Compound	Case	Functional	Remark	Result
bare Si(100) slab with p(2×2) dimer buckling	C atom (bonded to H and 2 C; one of 3 alike) of intact adsorbed pyridine, adsorbed at a surface density of 0.85 × 10¹⁴ per cm²	r²SCAN ΔSCF on r²SCAN+rVV10 geometries	less sure, as electrons probably drifted into a level that the hole pulls down	C 1s XPS peak position on a binding-energy scale zeroed at the adsorbate-free surface's vacuum level and calibrated with one measured line 290.50 eV
amorphous SiO2 with 4.1 OH per nm²	C atom (in C6H14NSi; bonded to 3 H and Si; one of 2 alike) of the adsorbed product of the step O-H* + SiMe3(NC4H8) → O-SiMe2(NC4H8)* + CH4, coverage 0.69 per nm²	HSE06 ΔSCF on r²SCAN+rVV10 geometries	its lab check passed, but had no case like this; one small patch, and a learned potential made the glass; the surface is metastable, as it has a lower form; the product may have lower forms	C 1s XPS peak position on a binding-energy scale zeroed at the adsorbate-free surface's vacuum level and calibrated with one measured line 289.94 eV
AlN(10-10), with one NH2 on each top Al and one H on each top N	C atom (in C2H7AlN; bonded to 2 H, C and Al) of the adsorbed product of the step N-AlEt2* + NH3 → N-AlEt(NH2)* + C2H6 (earlier: AlEt3 monomer binds at N-H and loses Et as C2H6), coverage 1.08 per nm²	HSE06 ΔSCF on r²SCAN+rVV10 geometries	its lab check passed, but had no case like this; the product may have lower forms	C 1s XPS peak position on a binding-energy scale zeroed at the adsorbate-free surface's vacuum level and calibrated with one measured line 287.90 eV
amorphous HfO2 with 6.7 OH per nm²	C atom (bonded to 3 H and N; one of 2 alike) of intact adsorbed 1,3-dimethylimidazol-2-ylidene, coverage 0.84 per nm²	r²SCAN ΔSCF on r²SCAN+rVV10 geometries	its lab check passed, but had no case like this; one small patch, and a learned potential made the glass	C 1s XPS peak position on a binding-energy scale zeroed at the adsorbate-free surface's vacuum level and calibrated with one measured line 290.98 eV
clean Ir(111) surface	C atom (in C6H18N3Sn; bonded to 3 H and N; one of 6 alike) of reacted Sn(NMe2)4 (split into C6H18N3Sn (on Ir) and C2H6N (on Ir)), adsorbed at a surface density of 0.98 × 10¹⁴ per cm²	RPBE ΔSCF on r²SCAN+rVV10 geometries	its lab check passed, but had no case like this; other products may be lower	Fermi-referenced C 1s XPS binding energy calibrated to a single measured peak 285.27 eV
(2×2)-O_hcp/Ru(0001) at θ_O = 0.25	C atom (bonded to H and 2 C; one of 3 alike) of intact adsorbed pyridine, adsorbed at a surface density of 0.99 × 10¹⁴ per cm²	RPBE ΔSCF on r²SCAN+rVV10 geometries	its lab check passed, but had no case like this	Fermi-referenced C 1s XPS binding energy calibrated to a single measured peak 284.68 eV
bare CoSi2(111), ending in a Si-Co-Si trilayer	C atom (bonded to 3 H and N; one of 2 alike) of intact adsorbed SiMe3(NMe2), coverage 0.91 per nm²	PBEsol ΔSCF on r²SCAN+rVV10 geometries	its lab check passed, but had no case like this	Fermi-referenced C 1s XPS binding energy calibrated to a single measured peak 285.58 eV
bare NiSi(010), in the setting Pnma, whose b is the shortest axis	C atom (in C3NiO3; bonded to O and Ni; one of 2 alike) of reacted Ni(CO)4 (split into C3NiO3 (on Ni and Si) and CO (on Ni)), coverage 0.89 per nm²	PBEsol ΔSCF on r²SCAN+rVV10 geometries	its lab check passed, but had no case like this; the thin slab distorts; the surface is metastable, as it has a lower form; other products may be lower	Fermi-referenced C 1s XPS binding energy calibrated to a single measured peak 286.27 eV
(111)-oriented TiN with O on every N site of the next growth layer and H attached to one of every three such O atoms	C atom (in C4HF5, which has no bond to the surface; bonded to H and 2 C) of reacted hexafluorobutadiene (split into C4HF5 (with H from the slab, with no bond to the surface) and HF (with H from the slab, with no bond to the surface)), adsorbed at a surface density of 1.08 × 10¹⁴ per cm²	PBEsol ΔSCF on r²SCAN+rVV10 geometries	its lab check passed, but had no case like this; an idealized termination; other products may be lower; a charge-transfer final state, so the main line may lie higher	Fermi-referenced C 1s XPS binding energy calibrated to a single measured peak 284.91 eV
gaseous bis(hexafluoroacetylacetonato)palladium (Pd(hfac)2)	C atom (bonded to H and 2 C; one of 2 alike), free gas-phase molecule	RPBE ΔSCF on r²SCAN+rVV10 geometries	its lab check passed, but lacked some of these elements	C 1s core ionization energy (vacuum-level reference, calibrated using one measured peak) 291.04 eV; C 1s chemical shift referenced to the carbon atom bonded to 4 H in the free CH$_4$ molecule 0.20 eV
clean Mo(110) surface	C atom (in CO; bonded to O, and to 3 Mo of the surface) of the adsorbed product of the step Mo(CO)6 → Mo(CO)5* + CO*, adsorbed at a surface density of 0.89 × 10¹⁴ per cm²	PBEsol ΔSCF on r²SCAN+rVV10 geometries	its lab check passed, but had no case like this; the product may have lower forms	Fermi-referenced C 1s XPS binding energy calibrated to a single measured peak 284.73 eV
clean Cu(111) surface	C atom (bonded to 3 H and S) of intact adsorbed MeSH, adsorbed at a surface density of 1.14 × 10¹⁴ per cm²	RPBE ΔSCF on r²SCAN+rVV10 geometries	its lab check passed, but had no case like this	Fermi-referenced C 1s XPS binding energy calibrated to a single measured peak 285.33 eV
non-crystalline Si$_3$N$_4$ functionalized with NH$_2$ at 4.3 groups/nm² and NH at 4.3 groups/nm²	C atom (in a molecule with no bond to the surface; bonded to H and 2 O) of intact adsorbed HCOOH, adsorbed at a surface density of 0.86 × 10¹⁴ per cm²	PBEsol ΔSCF on r²SCAN+rVV10 geometries	its lab check passed, but had no case like this; one small patch, and a learned potential made the glass; the surface is metastable, as it has a lower form; less sure, as electrons probably drifted into a level that the hole pulls down	C 1s XPS peak position on a binding-energy scale zeroed at the adsorbate-free surface's vacuum level and calibrated with one measured line 292.72 eV
hydroxyl-terminated α-Al$_2$O$_3$(0001) at a bridging OH coverage of 15.3 nm⁻²	C atom (in a molecule with no bond to the surface; bonded to O and 2 C; one of 2 alike) of intact adsorbed acetylacetone (enol), adsorbed at a surface density of 0.73 × 10¹⁴ per cm²	PBEsol ΔSCF on r²SCAN+rVV10 geometries	less sure, as electrons probably drifted into a level that the hole pulls down	C 1s XPS peak position on a binding-energy scale zeroed at the adsorbate-free surface's vacuum level and calibrated with one measured line 291.83 eV
gaseous triethoxoantimony (Sb(OEt)3)	C atom (bonded to 2 H, O and C; one of 3 alike), free gas-phase molecule	HSE06 ΔSCF on r²SCAN+rVV10 geometries	its lab check passed, but lacked some of these elements	C 1s core ionization energy (vacuum-level reference, calibrated using one measured peak) 291.81 eV; C 1s chemical shift referenced to the carbon atom bonded to 4 H in the free CH$_4$ molecule 0.97 eV
clean NiAl(110) surface	C atom (bonded to 3 H and C; one of 2 alike) of intact adsorbed acetone, adsorbed at a surface density of 1.08 × 10¹⁴ per cm²	RPBE ΔSCF on r²SCAN+rVV10 geometries	its lab check passed, but had no case like this	Fermi-referenced C 1s XPS binding energy calibrated to a single measured peak 284.26 eV